{"compound": "reactant complex of the gas-phase oxidative addition Ir(C2H4)Cp + HBr → IrH(C2H4)CpBr", "system": "2S+1 = 1", "method": "PW6B95-D3(BJ)//ωB97X-D3(BJ)", "remark": "not checked against measurements", "enthalpy at 298 K with respect to the infinitely separated reactants [kJ/mol]": -56.2}
{"compound": "pre-reaction complex of the gas-phase ligand exchange SiBr(CH₃)₃ + Al(CH₃)₃ → Si(CH₃)₄ + Al(CH₃)₂Br", "system": "2S+1 = 1", "method": "PW6B95-D3(BJ)//ωB97X-D3(BJ)", "remark": "not checked against measurements", "enthalpy at 298 K with respect to the infinitely separated reactants [kJ/mol]": -37.3}